First-principles data

Q: What does r2SCAN+rVV10 give for the etch step (*Si)SiF3 + HF(g) → *SiH + SiF4(g) (HF breaking the last Si-Si back bond; once the site has reacted with 2 F2) on Si(110), with one F on each top Si atom (1.25 nm² cell) (remark: may include the relief of strain in an etched pit)?
A: The change in perpendicular dipole moment per cell from the starting surface to the end of the step (positive towards the vacuum, any evolved gas removed) is 0.05 e Å.